First-principles data

At the MACE-MPA-0 (machine-learned potential) level, Cl6HgPdTl2 [C2/m] shows a cell volume per atom of 33.8 Å³ per atom.
According to PBEsol, Co2Ge3Ni4Pt2Si [I4mm] has a cell volume per atom of 12.4 Å³ per atom.